| Formula | System | Functional | Remark | Result |
|---|---|---|---|---|
| BH2OC(CH3)(CHC(CH3)(O))(ads) → BHOC(CH3)(CHC(CH3)(O))(ads) + H(ads) on Mo(110) | - | rev-vdW-DF2 | this method missed its lab check; a lower, chelated state may have been missed | E_TS − E_IS, with the adsorbed reactant as initial state 0.35 eV |
| CH3OH(ads) → CH2OH(ads) + H(ads) on Ru(0001) at a CH2CHCH2 precoverage of 2.9 nm⁻² | surface cell area 1.02 nm² | rev-vdW-DF2 | this method missed its lab check on clean surfaces' barriers | E_TS − E_IS, with the adsorbed reactant as initial state 0.80 eV; transition-state energy relative to the separately adsorbed products 1.07 eV |
| reaction Rh(MeCp)(chd)* → Rh(cyclo[C(CH2)CHCHCHCH])(chd)* + H* on Rh(211) precovered with 1.7 (MeCp) per nm² | 1.78 nm² cell, chd: 1,3-cyclohexadiene | RPBE//rev-vdW-DF2 | an adsorbed state may be short-lived; the layer has a lower arrangement that the search missed; the reactant is unbound in this method, so this means little | E_TS − E_IS, with the adsorbed reactant as initial state 0.66 eV |
| the reaction CCCH2CH2CH(O)CO* → CCCH2CH2CH(C)O* + O* on Ir(100) | - | RPBE//rev-vdW-DF2 | - | E_TS − E_IS, with the adsorbed reactant as initial state 1.45 eV |